Simulation summary

- α-cristobalite SiO2(101) with 4.9 single silanols per nm², after adding 4.9 HCl per nm², one impact of a neutral 25 eV Ar atom, incident along the normal, aimed at a point 0.1 Å from the highest Si atom, on a line that passes 1.42 Å from Cl 2.3 Å above the top and 0.07 Å from H 0.8 Å above the top, slab at 0 K: RPBE on r2SCAN geometries (remark: not checked against measurements; one trajectory, not a mean) lasting energy change (of the relaxed slab and whatever left it, at rest, over the untouched slab and the free projectile) 0.57 eV
- polar orthorhombic (Pca21) ZrO2 with Sn on 6.25% of the cation sites, (111) film at +2% biaxial strain, one quasi-random Zr30Sn2O64 cell, uniform polarization reversal through the tetragonal structure: DFT (LDA) (remark: not checked against measurements) switching barrier 29.3 meV per formula unit, energy of the reversed state relative to the start, with the dopants left in place 5.3 meV per formula unit, spontaneous polarization (half the charge switched along c) 48.6 μC/cm²
- monoclinic HfO2 [P21/c], Mg on Hf's site next to Ta on Hf's site, charge 0, spin 1/2, about C1 symmetry, nucleus: O with 3 Hf at 2.04 to 2.18 Å, 2.73 Å from the atom with the most spin: DD-PBE0 on HSE06 geometries (remark: this charge is never the stable one) isotropic ¹⁷O hyperfine coupling a -9.36 MHz, axial ¹⁷O hyperfine coupling b (A∥ = a + 2b) -8.07 MHz, quadrupole coupling eQVzz/h of ¹⁷O 1.28 MHz, net spin on the atom (in its Voronoi cell) 0.045 electrons
- aqueous conversion of [Co(C3H3O4)(H2O)5]²⁺ (octahedral, singlet, ligand bound by 1 carboxyl O, protonated at carboxyl O) to [Co(C3H3O4)(H2O)4]²⁺ (octahedral, singlet, ligand bound by 2 carboxyl O, protonated at carboxyl O), balanced by liquid water; ligand, in any protonation state: malonate: PBE0-D3(BJ)/SMD//B3LYP-D4 with no outer waters (remark: not checked against measurements) standard Gibbs energy change at 25 °C 2.5 kJ/mol
- elementary step AlI3* → AlI2* + I* on Al3Sc(111) (Al/Sc termination, N(CH3)2 precoverage 4.3 nm⁻²), surface cell area 1.16 nm²: harmonic transition-state theory on r2SCAN+rVV10//rev-vdW-DF2 (remark: the same calculation in rev-vdW-DF2 missed its lab check on clean surfaces' barriers; an adsorbed state may be short-lived; the layer rearranges into a higher form than its reference, and a lower one may exist; may be too fast, as any rise to the separated fragments isn't counted) log10 of the forward rate constant in s⁻¹ (200 °C) 3.9, log10 of the forward rate constant in s⁻¹ (300 °C) 5.5, log10 of the forward rate constant in s⁻¹ (400 °C) 6.6
- bare CoSi2(111), ending in a Si-Co-Si trilayer, N atom (bonded to H, N and C) of intact adsorbed benzotriazole, coverage 0.91 per nm²: r2SCAN ΔSCF on r2SCAN+rVV10 geometries (remark: not checked against measurements) core-level N 1s binding-energy shift (relative to N bonded to H, C and N in gaseous benzotriazole, after adding the adsorbate-free surface's work function) -0.43 eV, initial-state part of the N 1s shift (relative to N bonded to H, C and N in gaseous benzotriazole, after adding the adsorbate-free surface's work function) 2.39 eV, final-state (screening) part of the N 1s shift (relative to N bonded to H, C and N in gaseous benzotriazole, after adding the adsorbate-free surface's work function) -2.82 eV
- In-Ga-O in the amorphous phase (In:Ga at. ratio 3:1), O atom (bonded to 2 In and 1 Ga; 2.51 Å from the defect) at interstitial H (charge -1; as a hydroxyl; nearest metals In at 2.5 Å, Ga at 2.7 Å, In at 2.8 Å, In at 2.8 Å and In at 3.1 Å): HSE06 on r2SCAN geometries (remark: such values missed their lab check; a learned potential made the glass; metals trap two of the electrons, and in HSE06 such forms are almost never as stable as charge +1) quadrupole coupling C_Q of ¹⁷O 6.26 MHz
- Sn diffusion along the Σ3 (112)[1-10] symmetric tilt grain boundary in bcc Mo: DFT (r2SCAN) (remark: this method missed its lab check) migration barrier of the pair of substitutional Sn and a vacancy on Mo sites (along [1-10]) 1.84 eV, migration barrier of the pair of substitutional Sn and a vacancy on Mo sites (along [11-1]) 1.58 eV
- otherwise adsorbate-free InN(10-10) surface, reaction NH2* → NH* + H* (decomposition of an adsorbed fragment; the group's H moves to a surface N atom that is three or more bonds from its site, and its N atom bonds to a surface In atom that is two bonds from its site) at two bonded surface atoms (In-NH2 and N-H), 1.61 nm² surface cell: r2SCAN+rVV10 (remark: the surface rearranged as it relaxed) length of the new H-N bond in the product 1.02 Å, length of the new N-In bond in the product 2.14 Å
- GaAlAs2 (P-4m2) with O on 6.25% of the As sites (1.4×10²¹ cm⁻³), ordered alloy, periodic array of neutral dopants, at the undoped r2SCAN lattice, site symmetry mm2, no spin-orbit coupling: LAK on r2SCAN geometries (remark: not checked against measurements; another form is close in energy, and other methods may prefer it) shift of the valence band edge on doping (aligned at the host's cores) -0.150 eV, spectral weight kept by the valence band edge 80 %, share of the valence band edge on O 1.9 %, spin splitting of the valence band edge (minority minus majority) 0.029 eV
- unpassivated Si(111) surface in the 2×2 adatom–rest-atom structure, surface Si atom (bonded to H and 3 Si; 1.3 Å below the adsorbate-free surface's top heavy atom) beside reacted acetylacetone (enol) (split into C5H7O2 (on Si) and H (on Si)), coverage = 0.65/nm2: r2SCAN ΔSCF on r2SCAN+rVV10 geometries (remark: the real surface's full reconstruction is left out; other products may be lower) core-level Si 2p3/2 binding energy (from the vacuum level of the adsorbate-free surface, calibrated to one measured line) 104.09 eV, core-level Si 2p3/2 binding-energy shift (relative to the substrate's own line) 0.01 eV, initial-state part of the Si 2p3/2 shift (relative to the substrate's own line) -0.19 eV, final-state (screening) part of the Si 2p3/2 shift (relative to the substrate's own line) 0.20 eV
- amorphous mixed oxide of indium, gallium and zinc in the atomic proportions 5:1:3, In atom (bonded to 5 O and 1 H; to 6 O without the defect; 1.84 Å from the defect) at an O vacancy holding one H (charge -1; as H on metal; the missing O was bonded to 4 In; nearest metals In at 1.7 Å, In at 1.8 Å, In at 2.2 Å, In at 2.4 Å and Zn at 3.2 Å): HSE06 on r2SCAN geometries (remark: such values missed their lab check, which had only other elements; a learned potential made the glass; it may ionize in a larger cell; metals trap two of the electrons, and in HSE06 such forms are almost never as stable as charge +1) quadrupole coupling C_Q of ¹¹⁵In 237 MHz
- heavily sulfur-doped BP (F-43m, 2.7×10²¹ dopant atoms/cm³ on 6.25% of the phosphorus sites), periodically repeated neutral dopants, lattice constants fixed at the undoped r2SCAN values, no SOC: DFT (r2SCAN) (remark: not checked against measurements) Fermi level above the conduction band edge 0.446 eV
- CHCNH2(ads) → CHCNH(ads) + H(ads) on Al/Cu-terminated η2-CuAl(001) in the b < c < a axis setting: RPBE//rev-vdW-DF2 (remark: not checked against measurements) reaction energy (each species adsorbed separately) 0.15 eV
- bare, unpassivated (1-102) surface of the α polymorph of Al2O3, C atom (bonded to 2 H, C and S) of intact adsorbed EtSH, coverage = 0.82/nm2: r2SCAN ΔSCF on r2SCAN+rVV10 geometries (remark: its lab check passed, but had no case like this; at best metastable, as a reacted form is lower) core-level C 1s binding energy (from the vacuum level of the adsorbate-free surface, calibrated to one measured line) 291.37 eV
- amorphous ZrO2 on amorphous Al2O3, O atom (bonded to 1 Al at 1.75 Å and 1 Zr at 1.94 Å with an angle of 177°; 1.5 Å from the defect's centre; 0.4 Å into the amorphous Al2O3 from the interface) at an O vacancy (charge +2; 0.5 Å into the amorphous Al2O3 from the interface) in a stack: HSE06 ΔSCF (remark: atoms' shifts narrowly missed their lab check; one small model of the interface; includes a wider rearrangement of the stack; includes this model's interface dipole; not converged with the cell's size) core-level O 1s binding-energy shift (relative to the mean line inside the amorphous ZrO2 without the defect) 0.51 eV